Zr6RuCd2 (space group P-62m) / DFT (PBEsol) / bulk modulus B 103 GPa
orthorhombic PbSiOSe2 (space group P2_12_12_1, no. 19) / r2SCAN meta-GGA / bulk modulus B 35 GPa
orthorhombic Nb4ReMo (space group Cmmm, no. 65) / PET-OMat-S (machine-learned potential) / bulk modulus B 213 GPa
hexagonal LuIn3C3 (space group P6_3/mmc, no. 194) / r2SCAN meta-GGA / bulk modulus B 124 GPa
tetragonal BaNiSnGe2 (space group I4mm, no. 107) / SevenNet-l3i5 (machine-learned potential) / bulk modulus B 61 GPa
MgPd2Ag (space group P4/mmm) / DFT (PBEsol) / bulk modulus B 133 GPa
rhombohedral SmAg2Zn (space group R-3m, no. 166) / MACE-MPA-0 (machine-learned potential) (remark: doubtful: it relaxed to a cell whose proportions differ from the given one's by over 8%) / bulk modulus B 68 GPa
tetragonal Zr2WSi2 (space group P4/mbm, no. 127) / MACE-MPA-0 (machine-learned potential) / bulk modulus B 175 GPa
monoclinic HfSnS2Se2 (space group Cm, no. 8) / rVV10 / bulk modulus B 31 GPa
monoclinic CdSbTe2Cl (space group C2/m, no. 12) / DFT (PBEsol) / bulk modulus B 28 GPa
NiCu2 (space group Cmcm) / HSE06 hybrid DFT / bulk modulus B 153 GPa
rhombohedral RbK2Cu3Sb2 (space group R-3m, no. 166), in the RbK2Cu3As2 lattice / DFT (PBEsol) / bulk modulus B 41 GPa